{"compound": "gaseous MoCl4(NCMe)", "system": "name: (acetonitrile)tetrachloromolybdenum", "method": "binary-encounter-Bethe (BEB) theory on Hartree-Fock orbitals with an ωB97M-V threshold", "remark": "not checked against measurements; Hartree-Fock's electronic state may differ from DFT's", "electron-impact TICS at 10 eV [Å²]": 0.292, "electron-impact TICS at 12 eV [Å²]": 0.747, "electron-impact TICS at 15 eV [Å²]": 3.02, "electron-impact TICS at 20 eV [Å²]": 8.18, "electron-impact TICS at 30 eV [Å²]": 15.4, "electron-impact TICS at 50 eV [Å²]": 21.3}
{"compound": "gaseous CoI2", "system": "name: cobalt diiodide", "method": "binary-encounter-Bethe (BEB) theory on Hartree-Fock orbitals with an ωB97M-V threshold", "remark": "not checked against measurements; Hartree-Fock's electronic state may differ from DFT's", "electron-impact TICS at 10 eV [Å²]": 0.0590, "electron-impact TICS at 12 eV [Å²]": 1.31, "electron-impact TICS at 15 eV [Å²]": 4.01, "electron-impact TICS at 20 eV [Å²]": 7.34, "electron-impact TICS at 30 eV [Å²]": 11.0, "electron-impact TICS at 50 eV [Å²]": 13.0}
{"compound": "gaseous HNMe2", "system": "name: dimethylamine", "method": "binary-encounter-Bethe (BEB) theory on Hartree-Fock orbitals with an ωB97M-V threshold", "remark": "not checked against measurements", "electron-impact TICS at 10 eV [Å²]": 0.152, "electron-impact TICS at 12 eV [Å²]": 0.445, "electron-impact TICS at 15 eV [Å²]": 0.984, "electron-impact TICS at 20 eV [Å²]": 2.65, "electron-impact TICS at 30 eV [Å²]": 5.33, "electron-impact TICS at 50 eV [Å²]": 7.67}
{"compound": "gaseous ReF3", "system": "name: rhenium trifluoride", "method": "binary-encounter-Bethe (BEB) theory on Hartree-Fock orbitals with an ωB97M-V threshold", "remark": "not checked against measurements; Hartree-Fock's electronic state may differ from DFT's", "electron-impact TICS at 10 eV [Å²]": 0.0624, "electron-impact TICS at 12 eV [Å²]": 0.263, "electron-impact TICS at 15 eV [Å²]": 0.738, "electron-impact TICS at 20 eV [Å²]": 1.54, "electron-impact TICS at 30 eV [Å²]": 3.70, "electron-impact TICS at 50 eV [Å²]": 5.87}
{"compound": "gaseous GaMe2(NHMe)", "system": "name: dimethyl(methylamido)gallium", "method": "binary-encounter-Bethe (BEB) theory on Hartree-Fock orbitals with an ωB97M-V threshold", "remark": "not checked against measurements", "electron-impact TICS at 10 eV [Å²]": 0.267, "electron-impact TICS at 12 eV [Å²]": 0.801, "electron-impact TICS at 15 eV [Å²]": 1.96, "electron-impact TICS at 20 eV [Å²]": 5.18, "electron-impact TICS at 30 eV [Å²]": 9.66, "electron-impact TICS at 50 eV [Å²]": 13.4}
{"compound": "gaseous Cd(OH)", "system": "name: hydroxocadmium", "method": "binary-encounter-Bethe (BEB) theory on Hartree-Fock orbitals with an ωB97M-V threshold", "remark": "not checked against measurements", "electron-impact TICS at 10 eV [Å²]": 0.246, "electron-impact TICS at 12 eV [Å²]": 0.582, "electron-impact TICS at 15 eV [Å²]": 1.28, "electron-impact TICS at 20 eV [Å²]": 2.34, "electron-impact TICS at 30 eV [Å²]": 4.09, "electron-impact TICS at 50 eV [Å²]": 5.68}
{"compound": "gaseous Si(allyl)(OMe)3", "system": "name: (allyl)trimethoxysilane", "method": "binary-encounter-Bethe (BEB) theory on Hartree-Fock orbitals with an ωB97M-V threshold", "remark": "not checked against measurements", "electron-impact TICS at 10 eV [Å²]": 0.158, "electron-impact TICS at 12 eV [Å²]": 0.512, "electron-impact TICS at 15 eV [Å²]": 2.00, "electron-impact TICS at 20 eV [Å²]": 6.11, "electron-impact TICS at 30 eV [Å²]": 13.3, "electron-impact TICS at 50 eV [Å²]": 19.9}
{"compound": "gaseous NiI", "system": "name: nickel monoiodide", "method": "binary-encounter-Bethe (BEB) theory on Hartree-Fock orbitals with an ωB97M-V threshold", "remark": "not checked against measurements; its ionization threshold is unsure; Hartree-Fock's electronic state may differ from DFT's", "electron-impact TICS at 10 eV [Å²]": 0.238, "electron-impact TICS at 12 eV [Å²]": 1.36, "electron-impact TICS at 15 eV [Å²]": 3.10, "electron-impact TICS at 20 eV [Å²]": 5.16, "electron-impact TICS at 30 eV [Å²]": 7.39, "electron-impact TICS at 50 eV [Å²]": 8.60}
{"compound": "gaseous OsBr2", "system": "name: osmium dibromide", "method": "binary-encounter-Bethe (BEB) theory on Hartree-Fock orbitals with an ωB97M-V threshold", "remark": "not checked against measurements; Hartree-Fock's electronic state may differ from DFT's", "electron-impact TICS at 10 eV [Å²]": 0.0510, "electron-impact TICS at 12 eV [Å²]": 0.412, "electron-impact TICS at 15 eV [Å²]": 2.41, "electron-impact TICS at 20 eV [Å²]": 5.62, "electron-impact TICS at 30 eV [Å²]": 9.46, "electron-impact TICS at 50 eV [Å²]": 12.1}
{"compound": "gaseous Htfac", "system": "name: trifluoroacetylacetone (enol)", "method": "binary-encounter-Bethe (BEB) theory on Hartree-Fock orbitals with an ωB97M-V threshold", "remark": "not checked against measurements", "electron-impact TICS at 10 eV [Å²]": 0.00632, "electron-impact TICS at 12 eV [Å²]": 0.244, "electron-impact TICS at 15 eV [Å²]": 0.757, "electron-impact TICS at 20 eV [Å²]": 2.49, "electron-impact TICS at 30 eV [Å²]": 6.81, "electron-impact TICS at 50 eV [Å²]": 11.7}
{"compound": "gaseous GeCl2(thf)", "system": "name: dichloro(tetrahydrofuran)germanium", "method": "binary-encounter-Bethe (BEB) theory on Hartree-Fock orbitals with an ωB97M-V threshold", "remark": "not checked against measurements", "electron-impact TICS at 10 eV [Å²]": 0.175, "electron-impact TICS at 12 eV [Å²]": 0.709, "electron-impact TICS at 15 eV [Å²]": 2.85, "electron-impact TICS at 20 eV [Å²]": 7.28, "electron-impact TICS at 30 eV [Å²]": 13.8, "electron-impact TICS at 50 eV [Å²]": 19.3}
{"compound": "gaseous AlCl2(dmp)", "system": "name: dichloro(3-dimethylaminopropyl)aluminium", "method": "binary-encounter-Bethe (BEB) theory on Hartree-Fock orbitals with an ωB97M-V threshold", "remark": "not checked against measurements", "electron-impact TICS at 10 eV [Å²]": 0.0754, "electron-impact TICS at 12 eV [Å²]": 0.486, "electron-impact TICS at 15 eV [Å²]": 2.70, "electron-impact TICS at 20 eV [Å²]": 7.86, "electron-impact TICS at 30 eV [Å²]": 15.5, "electron-impact TICS at 50 eV [Å²]": 21.9}
{"compound": "gaseous BBr3(PMe3)", "system": "name: tribromo(trimethylphosphine)boron", "method": "binary-encounter-Bethe (BEB) theory on Hartree-Fock orbitals with an ωB97M-V threshold", "remark": "not checked against measurements", "electron-impact TICS at 10 eV [Å²]": 0.136, "electron-impact TICS at 12 eV [Å²]": 1.62, "electron-impact TICS at 15 eV [Å²]": 4.79, "electron-impact TICS at 20 eV [Å²]": 10.7, "electron-impact TICS at 30 eV [Å²]": 18.6, "electron-impact TICS at 50 eV [Å²]": 24.6}
{"compound": "gaseous GaMe2(iPr)", "system": "name: isopropyldimethylgallium", "method": "binary-encounter-Bethe (BEB) theory on Hartree-Fock orbitals with an ωB97M-V threshold", "remark": "not checked against measurements", "electron-impact TICS at 10 eV [Å²]": 0.218, "electron-impact TICS at 12 eV [Å²]": 0.757, "electron-impact TICS at 15 eV [Å²]": 2.12, "electron-impact TICS at 20 eV [Å²]": 6.13, "electron-impact TICS at 30 eV [Å²]": 11.7, "electron-impact TICS at 50 eV [Å²]": 16.4}
{"compound": "gaseous GeCl2(OiPr)", "system": "name: dichloro(isopropoxo)germanium", "method": "binary-encounter-Bethe (BEB) theory on Hartree-Fock orbitals with an ωB97M-V threshold", "remark": "not checked against measurements", "electron-impact TICS at 10 eV [Å²]": 0.0979, "electron-impact TICS at 12 eV [Å²]": 0.291, "electron-impact TICS at 15 eV [Å²]": 1.61, "electron-impact TICS at 20 eV [Å²]": 5.57, "electron-impact TICS at 30 eV [Å²]": 11.5, "electron-impact TICS at 50 eV [Å²]": 16.6}
{"compound": "gaseous Zr(OiPr)4", "system": "name: tetraisopropoxozirconium", "method": "binary-encounter-Bethe (BEB) theory on Hartree-Fock orbitals with an ωB97M-V threshold", "remark": "not checked against measurements; Hartree-Fock's electronic state may differ from DFT's", "electron-impact TICS at 10 eV [Å²]": 0.216, "electron-impact TICS at 12 eV [Å²]": 0.984, "electron-impact TICS at 15 eV [Å²]": 3.80, "electron-impact TICS at 20 eV [Å²]": 12.3, "electron-impact TICS at 30 eV [Å²]": 25.8, "electron-impact TICS at 50 eV [Å²]": 37.9}
{"compound": "gaseous SnF(NH2)", "system": "name: amidofluorotin", "method": "binary-encounter-Bethe (BEB) theory on Hartree-Fock orbitals with an ωB97M-V threshold", "remark": "not checked against measurements", "electron-impact TICS at 10 eV [Å²]": 0.0234, "electron-impact TICS at 12 eV [Å²]": 0.481, "electron-impact TICS at 15 eV [Å²]": 1.25, "electron-impact TICS at 20 eV [Å²]": 2.73, "electron-impact TICS at 30 eV [Å²]": 4.90, "electron-impact TICS at 50 eV [Å²]": 6.67}
{"compound": "gaseous CoH", "system": "name: cobalt monohydride", "method": "binary-encounter-Bethe (BEB) theory on Hartree-Fock orbitals with an ωB97M-V threshold", "remark": "not checked against measurements; Hartree-Fock's electronic state may differ from DFT's", "electron-impact TICS at 10 eV [Å²]": 0.354, "electron-impact TICS at 12 eV [Å²]": 0.785, "electron-impact TICS at 15 eV [Å²]": 1.47, "electron-impact TICS at 20 eV [Å²]": 2.37, "electron-impact TICS at 30 eV [Å²]": 3.43, "electron-impact TICS at 50 eV [Å²]": 4.04}
{"compound": "gaseous InMe2(SiH3)", "system": "name: dimethyl(silyl)indium", "method": "binary-encounter-Bethe (BEB) theory on Hartree-Fock orbitals with an ωB97M-V threshold", "remark": "not checked against measurements", "electron-impact TICS at 10 eV [Å²]": 0.267, "electron-impact TICS at 12 eV [Å²]": 0.992, "electron-impact TICS at 15 eV [Å²]": 2.59, "electron-impact TICS at 20 eV [Å²]": 6.13, "electron-impact TICS at 30 eV [Å²]": 10.7, "electron-impact TICS at 50 eV [Å²]": 14.2}
{"compound": "gaseous MoCl4(NH2)", "system": "name: amidotetrachloromolybdenum", "method": "binary-encounter-Bethe (BEB) theory on Hartree-Fock orbitals with an ωB97M-V threshold", "remark": "not checked against measurements; its ionization threshold is unsure; Hartree-Fock's electronic state may differ from DFT's", "electron-impact TICS at 10 eV [Å²]": 0.0912, "electron-impact TICS at 12 eV [Å²]": 0.404, "electron-impact TICS at 15 eV [Å²]": 2.16, "electron-impact TICS at 20 eV [Å²]": 6.55, "electron-impact TICS at 30 eV [Å²]": 12.5, "electron-impact TICS at 50 eV [Å²]": 17.4}
{"compound": "gaseous GaCl2(dmae)", "system": "name: dichloro(2-dimethylaminoethoxo)gallium", "method": "binary-encounter-Bethe (BEB) theory on Hartree-Fock orbitals with an ωB97M-V threshold", "remark": "not checked against measurements", "electron-impact TICS at 10 eV [Å²]": 0.0291, "electron-impact TICS at 12 eV [Å²]": 0.292, "electron-impact TICS at 15 eV [Å²]": 2.11, "electron-impact TICS at 20 eV [Å²]": 6.46, "electron-impact TICS at 30 eV [Å²]": 13.4, "electron-impact TICS at 50 eV [Å²]": 19.6}
{"compound": "gaseous P(SH)3", "system": "name: tris(sulfanyl)phosphine", "method": "binary-encounter-Bethe (BEB) theory on Hartree-Fock orbitals with an ωB97M-V threshold", "remark": "not checked against measurements", "electron-impact TICS at 10 eV [Å²]": 0.290, "electron-impact TICS at 12 eV [Å²]": 1.24, "electron-impact TICS at 15 eV [Å²]": 3.37, "electron-impact TICS at 20 eV [Å²]": 7.11, "electron-impact TICS at 30 eV [Å²]": 11.8, "electron-impact TICS at 50 eV [Å²]": 14.9}
{"compound": "gaseous SnBr2", "system": "name: tin dibromide", "method": "binary-encounter-Bethe (BEB) theory on Hartree-Fock orbitals with an ωB97M-V threshold", "remark": "not checked against measurements", "electron-impact TICS at 10 eV [Å²]": 0.0706, "electron-impact TICS at 12 eV [Å²]": 0.799, "electron-impact TICS at 15 eV [Å²]": 3.15, "electron-impact TICS at 20 eV [Å²]": 6.44, "electron-impact TICS at 30 eV [Å²]": 10.0, "electron-impact TICS at 50 eV [Å²]": 12.1}
{"compound": "gaseous TeMe(CF3)", "system": "name: methyl(trifluoromethyl)tellurium", "method": "binary-encounter-Bethe (BEB) theory on Hartree-Fock orbitals with an ωB97M-V threshold", "remark": "not checked against measurements", "electron-impact TICS at 10 eV [Å²]": 0.354, "electron-impact TICS at 12 eV [Å²]": 0.934, "electron-impact TICS at 15 eV [Å²]": 2.03, "electron-impact TICS at 20 eV [Å²]": 3.88, "electron-impact TICS at 30 eV [Å²]": 7.25, "electron-impact TICS at 50 eV [Å²]": 10.3}